Calculated properties

With vdW-DF-cx, we obtain for TiSi3S8 (P-4) a total magnetic moment per atom of 0.00 Bohr magnetons per atom.